| Crystal | Case | Theory | Remark | O K-edge XANES onset energy at σ = 0.25 Mb [eV] | Centroid energy of the O K-edge absorption spectrum between 528 and 548 eV [eV] | Position of the only O K-edge absorption peak [eV] |
|---|---|---|---|---|---|---|
| amorphous InGaZnO4 (a-InGaZnO4) | O atom (of a hydroxyl; neighbours Ga at 1.87 Å (which has 5 O), In at 2.10 Å (6 O); H at 0.995 Å; 1.0 Å from the defect) at interstitial H (charge +1; as a hydroxyl; nearest metals Ga at 2.3 Å, In at 2.6 Å, Ga at 2.6 Å, Zn at 2.7 Å and Ga at 2.9 Å), broadening of 1 eV, energy axis shifted so the ZnO peak matches experiment | r²SCAN with half a core hole | such values missed their lab check; a learned potential made the glass | 533.89 | 540.28 | 540.5 |